First-principles data

cubic AgAu2Ni (F-43m, #216) by r2SCAN meta-GGA → atomic volume 15.8 Å3/atom